First-principles data

optB88-vdW gives hexagonal YGa2 (space group P6/mmm) a density of states within about 0.2 eV of the Fermi energy of 0.412 states/eV per atom and an avg. Fermi velocity vF of 6.242 10⁵ m/s.